Computed values

compound & case & functional & remark & quadrupole coupling C_Q of ¹⁷O [MHz] \\
\hline
amorphous InGaZnO$_4$ generated with a cooling rate of 270 K/ps & O atom (bonded to 2 In and 1 Ga at 1.81 to 2.18 Å), pristine structure from quench run 8 & LAK on r2SCAN geometries & such values missed their lab check; a learned potential made the glass & 4.51 \\